When the aqueous [WF2(OH)3(H2O)]⁻ ion (octahedral triplet, two unpaired electrons) is calculated with ωB97M-V/SMD//B3LYP-D4 with no outer waters, the W charge in Knizia's intrinsic atomic orbital scheme is 1.78 e, the mean partial charge per fluorine ligand in the intrinsic atomic orbital basis is -0.70 e, the average net charge per OH⁻ ligand from IAO population analysis is -0.51 e, the net charge of the inner-sphere water molecule in the intrinsic atomic orbital basis is 0.15 e, the max q_IAO(H) is 0.432 e and the integrated spin density on W is 1.83.